## AgSn4 (C2/m, #12)
PBEsol results
density of states within about 0.4 eV of the Fermi level: 0.444 states/eV per atom

## RhBiS2 (R-3m, #166), Mn substituting for Rh, Mn doping level: 25%
r2SCAN results
density of states within about 0.4 eV of the Fermi level: 0.249 states/eV per atom
spin polarisation near the Fermi level: 38.13 %
largest spin moment on one atom: 3.695 μB